[r²SCAN + spin-orbit coupling] VBO4 (I-4, #82), hole carriers: 300 K Seebeck coefficient when doped to 1e+18 carriers per cubic centimeter = 766 μV/K, 300 K Seebeck coefficient when doped to 1e+19 carriers per cubic centimeter = 568 μV/K, 300 K Seebeck coefficient when doped to 1e+20 carriers per cubic centimeter = 372 μV/K, 300 K Seebeck coefficient when doped to 1e+21 carriers per cubic centimeter = 191 μV/K